Computed values

1. Zn2SiGeSe6 (R3), -0.75% uniaxial strain along [0001]: HSE06+D3(BJ) computed smallest direct gap 1.139 eV, energy relative to the unstrained cell 0.154 meV/atom, uniaxial stress, positive in tension -0.354 GPa
2. LaY5Sc2O12 (P1): DD-RSH-CAM computed band gap 7.38 eV
3. δ-Al3Pd2 (P-3m1, #164), at 1.5 GPa: r²SCAN (remark: without LO-TO splitting) highest zone-center phonon frequency 345 cm-1
4. GeO4Ti (Cc, #9), -1% biaxial strain parallel to (100): r²SCAN+D3(BJ)-ATM+SOC energy relative to the unstrained cell 0.142 meV/atom, mean in-plane stress, positive in tension -0.086 GPa